First-principles data

compound, case, method, remark, result
antiparallel bilayer of CdI2-type ZnBr2 on GaSe in AbbA CbA stacking, "stacking order: bottom → top, anions: uppercase, in-plane lattices: strained to match", DFT (LDA), not checked against measurements, ΔE vs. AbbA BaC stacking 0.11 meV per unit cell; vdW gap d_vdW (atomic plane to atomic plane) 3.124 Å; electrostatic potential step Δφ across the slab (vacuum above minus below) 107.8 mV; interlayer shear mode of rigid layers 14.0 1/cm; interlayer breathing mode of rigid layers 26.0 1/cm
antiparallel MgBr2/GaSe heterobilayer with AbbA CbA stacking (MgBr2 on top), "stacking order: bottom → top, anions: uppercase, in-plane lattices: strained to match", HSE06-D3(BJ) on r2SCAN+rVV10 geometries, "not checked against measurements; sensitive to the layer spacing, which this method didn't relax", ΔE vs. AbbA BaC stacking -2.69 meV per unit cell